Calculated properties

Task: estimate the DFT (r2SCAN) result for vanadium replacing Hf in m-HfO₂ (total magnetic moment 0 μB for q = +1 and 1 μB for q = 0) (remark: from an extrapolated curve; such barriers missed their lab check, and real ones can be far lower).
Answer: classical capture barrier from the configuration-coordinate curves (electron capture at charge +1) 1.27 eV